| crystal | symmetry | functional | width of the photon-energy range with indefinite permittivity [eV] | chroma √(a*² + b*²) | lightness L* | colour coordinate a* | CIE 1976 colour parameter b* | smallest principal plasma frequency ħω_p [eV] |
|---|---|---|---|---|---|---|---|---|
| CsAu3 | R-3m | r²SCAN | 1.25 | 4 | 74 | 3 | 3 | 2.14 |